DFT results

Sr2Ir2AlSi [P4mm, no. 99], -3% (001) biaxial strain
functional: SCAN
atomic volume: 23.4 Å^3/atom